Crystal & Case & Method & Result \\
\hline
fifth intermediate in the aqueous cleavage of the Si-O bond of Si(NH2)2(OH)-OSiH3 (a cluster model of silicon oxynitride) by HF with HCl & 3 further explicit waters, etchant at 1 mol/L, its parts already together, associative path; at this point: adduct & ωB97M-V/SMD//B3LYP-D4 & Si-O Wiberg bond order (bond to the leaving group) 0.55; intrinsic atomic orbital charge on the central Si 1.84 e; intrinsic atomic orbital charge on the leaving O -1.01 e; Si-F Wiberg bond order (new bond) 0.49 \\
transition state in the aqueous cleavage of the Si-O bond of Si(CH3)2(OH)-OSiH3 (a cluster model of a low-k organosilicate) by HF with H3O⁺ & 3 further explicit waters, etchant at 1 mol/L, its parts already together, direct path with no adduct; at this point: Si-F forms, Si-O breaks and 2 H transfers & ωB97M-V/SMD//B3LYP-D4 & Si-O Wiberg bond order (bond to the leaving group) 0.48; intrinsic atomic orbital charge on the central Si 1.70 e; intrinsic atomic orbital charge on the leaving O -0.85 e; Si-F Wiberg bond order (forming bond) 0.14 \\
first transition state in the aqueous cleavage of the Si-O bond of SiF-O at a bridgehead of the cage Si(OSiH2O)3SiH (a cluster model of SiO2) by H3PO4 & 3 further explicit waters, etchant at 1 mol/L, associative path; at this point: Si-O forms & ωB97M-V/SMD//B3LYP-D4 & Si-O Wiberg bond order (bond to the leaving group) 0.69; intrinsic atomic orbital charge on the central Si 1.94 e; intrinsic atomic orbital charge on the leaving O -1.00 e; Si-O Wiberg bond order (forming bond) 0.26 \\
first transition state in the aqueous cleavage of the Si-O bond of Si(OH)3-OSi(NH2)3 (a cluster model of silicon oxynitride) by acid hydrolysis with H3O⁺ & 3 further explicit waters, etchant at 1 mol/L, associative path; at this point: Si-O forms and 2 H transfers & ωB97M-V/SMD//B3LYP-D4 & Si-O Wiberg bond order (bond to the leaving group) 0.61; intrinsic atomic orbital charge on the central Si 1.87 e; intrinsic atomic orbital charge on the leaving O -1.01 e; Si-O Wiberg bond order (forming bond) 0.51 \\
first intermediate in the aqueous cleavage of the Si-O bond of Si(OH)2-O in the ring Si(OH)2O(SiH2O)4 (a cluster model of SiO2) by HF with HCl & 3 further explicit waters, etchant at 1 mol/L, its parts already together, associative path; at this point: adduct & ωB97M-V/SMD//B3LYP-D4 & Si-O Wiberg bond order (bond to the leaving group) 0.51; intrinsic atomic orbital charge on the central Si 1.91 e; intrinsic atomic orbital charge on the leaving O -0.98 e; Si-F Wiberg bond order (new bond) 0.50 \\
2nd intermediate of Si-O scission in SiO$_{2}$ wet etching (etchant HF, water solvent, cluster model Si(OH)$_{2}$F-OSi(OH)$_{3}$) & 6 further explicit waters, etchant at 1 mol/L, associative path; at this point: adduct & ωB97M-V/SMD//B3LYP-D4 & Si-O Wiberg bond order (bond to the leaving group) 0.35; intrinsic atomic orbital charge on the central Si 1.99 e; intrinsic atomic orbital charge on the leaving O -0.87 e \\
second transition state in the aqueous cleavage of the Si-O bond of Si(OH)3-OH by acid hydrolysis with H3O⁺ & no further explicit waters, etchant at 1 mol/L, associative path; at this point: Si-O breaks & ωB97M-V/SMD//B3LYP-D4 & Si-O Wiberg bond order (bond to the leaving group) 0.05; intrinsic atomic orbital charge on the central Si 1.99 e; intrinsic atomic orbital charge on the leaving O -0.77 e \\
the third transition state in the aqueous cleavage of the Si-O bond of Si(OH)2-O in the ring Si(OH)2O(SiH2O)4 (a cluster model of SiO2) by HF2⁻ with NH4⁺ & 3 further explicit waters, etchant at 1 mol/L, its parts already together, associative path; at this point: Si-O breaks & ωB97M-V/SMD//B3LYP-D4 & Si-O Wiberg bond order (bond to the leaving group) 0.23; intrinsic atomic orbital charge on the central Si 1.93 e; intrinsic atomic orbital charge on the leaving O -0.89 e \\
first transition state in aqueous cleavage of the Si-O bond of Si(CH$_{3}$)(OH)$_{2}$-OSiH$_{3}$ (cluster model of a low-k organosilicate) by HF$_{2}$⁻ & 1 further explicit water, etchant at 1 mol/L, associative path; at this point: Si-F forms & ωB97M-V/SMD//B3LYP-D4 & Si-O Wiberg bond order (bond to the leaving group) 0.61; intrinsic atomic orbital charge on the central Si 1.81 e; intrinsic atomic orbital charge on the leaving O -1.04 e; Si-F Wiberg bond order (forming bond) 0.24 \\
first intermediate in the aqueous cleavage of the Si-O bond of SiF-O at a corner of the prism Si6O9, on the edge between its two triangles, whose other corners bear H (a cluster model of SiO2) by HF2⁻ & 3 further explicit waters, etchant at 1 mol/L, associative path; at this point: adduct & ωB97M-V/SMD//B3LYP-D4 & Si-O Wiberg bond order (bond to the leaving group) 0.64; intrinsic atomic orbital charge on the central Si 1.96 e; intrinsic atomic orbital charge on the leaving O -1.01 e \\
intermediate in the aqueous cleavage of the Si-O bond of Si(OH)2-O in the ring Si(OH)2O(SiH2O)3 (a cluster model of SiO2) by OH⁻ with N(CH3)4⁺ & 3 further explicit waters, etchant at 1 mol/L, its parts already together, associative path; at this point: adduct & ωB97M-V/SMD//B3LYP-D4 & Si-O Wiberg bond order (bond to the leaving group) 0.64; intrinsic atomic orbital charge on the central Si 1.85 e; intrinsic atomic orbital charge on the leaving O -1.01 e \\
the second intermediate in the aqueous cleavage of the Si-O bond of Si(C6H5)(OH)2-OSiH3 (a cluster model of a low-k film or a silane's monolayer) by HF2⁻ & 3 further explicit waters, etchant at 1 mol/L, associative path; at this point: adduct & ωB97M-V/SMD//B3LYP-D4 & Si-O Wiberg bond order (bond to the leaving group) 0.39; intrinsic atomic orbital charge on the central Si 1.82 e; intrinsic atomic orbital charge on the leaving O -0.88 e; Si-F Wiberg bond order (new bond) 0.50 \\
third transition state in the aqueous cleavage of the Si-O bond of Si(OSiH3)3-OH (a cluster model of SiO2) by water (helped by F⁻) & 3 further explicit waters, etchant at 1 mol/L, associative path; at this point: Si-O breaks & ωB97M-V/SMD//B3LYP-D4 & Si-O Wiberg bond order (bond to the leaving group) 0.23; intrinsic atomic orbital charge on the central Si 1.88 e; intrinsic atomic orbital charge on the leaving O -0.74 e \\
second transition state in the aqueous cleavage of the Si-O bond of Si(OH)3-OC(O)CH3 (a cluster model of deposited SiO2) by HF & 3 further explicit waters, etchant at 1 mol/L, associative path; at this point: H transfer & ωB97M-V/SMD//B3LYP-D4 & Si-O Wiberg bond order (bond to the leaving group) 0.44; intrinsic atomic orbital charge on the central Si 1.94 e; intrinsic atomic orbital charge on the leaving O -0.66 e \\
the second transition state in the aqueous cleavage of the Si-O bond of Si(OH)2F-OSi(OH)3 (a cluster model of SiO2) by water & 6 further explicit waters, in pure water, associative path; at this point: H transfer & ωB97M-V/SMD//B3LYP-D4 & Si-O Wiberg bond order (bond to the leaving group) 0.58; intrinsic atomic orbital charge on the central Si 1.93 e; intrinsic atomic orbital charge on the leaving O -1.04 e \\
first transition state in the aqueous cleavage of the Si-O bond of Si(OH)3-OGa(OH)2(H2O) (a cluster model of a silicate of Ga) by H3PO4 & 3 further explicit waters, etchant at 1 mol/L, associative path; at this point: Si-O forms & ωB97M-V/SMD//B3LYP-D4 & Si-O Wiberg bond order (bond to the leaving group) 0.61; intrinsic atomic orbital charge on the central Si 1.90 e; intrinsic atomic orbital charge on the leaving O -0.84 e; Si-O Wiberg bond order (forming bond) 0.24 \\